compound, case, theory, remark, relative energy vs. surface H [eV]
subsurface interstitial H under the Si/Ti-terminated Ti5Si3(0001) surface, "the most weakly bound atom of an adsorbed layer of 10.4 H atoms/nm² (5 per cell), with the others left on the surface, most stable site 2.15 to 4.3 Å deep", BEEF-vdW on rescaled rev-vdW-DF2 geometries, the same calculation in rev-vdW-DF2 missed its lab check on pure metals, -0.40
subsurface interstitial H beneath the ferromagnetic Ni(111) surface, "H coverage 14.7 atoms/nm² (7 per cell), most weakly bound atom at its most stable subsurface site within 2.15 Å of the surface, the rest staying adsorbed", r²SCAN+rVV10 on rescaled rev-vdW-DF2 geometries, the same calculation in rev-vdW-DF2 missed its lab check on pure metals, 0.61